Calculated properties

Formula & Symmetry & Case & Method & ΔE$_{sub}$ [eV] \\
\hline
chalcopyrite ZnGeP2 & I-42d & Sn substituting for Ge, 1 in 16 & DFT (r2SCAN) & 0.2 \\